{"compound": "BaBi2Sr2", "space_group": "P-3m1", "method": "HSE06", "remark": "doubtful: it includes the strain energy of another functional's geometry", "enthalpy of mixing ΔH_mix from the P-3m1 end members Sr3Bi2 and Ba3Bi2 [meV/atom]": -14.51}